bare W(110) slab, surface W atom (bonded to 10 W, and to C and Al of the adsorbate; 0.1 Å above the adsorbate-free surface's top heavy atom) beside reacted AlMe2Cl (split into C2H6Al (on W) and Cl (on W)), surface coverage 0.88 nm⁻² by PBEsol ΔSCF on r2SCAN+rVV10 geometries (remark: its lab check passed, but had no case like this; other products may be lower) => W 4f7/2 core-level binding energy (CLBE, Fermi-level reference, aligned to one measured peak) 31.27 eV, W 4f7/2 BE shift from the substrate signal -0.12 eV